WC gives ScRhCu2 in I4/mmm (remark: doubtful: it includes the strain energy of another functional's geometry) an energy of formation of -0.47 eV per atom.
r2SCAN+rVV10 gives tetragonal LaMg2Ag4 in I4/mmm (remark: doubtful) a density of states within about 0.2 eV of the Fermi level of 0.529 states/eV per atom.
SCAN predicts that tetragonal Hf4NiSi in I422 has an energy of formation of -0.51 eV per atom.
DFT-PBEsol gives rhombohedral CdAl4As4Te in R3m a hole mass (harmonic mean over directions) of 0.318 m_e, a shear modulus (Hill average) of 31.13 GPa, a Young's modulus (Hill average) of 80.44 GPa, an elastic constant C11 of 111.7 GPa and an elastic constant C12 of 41.05 GPa.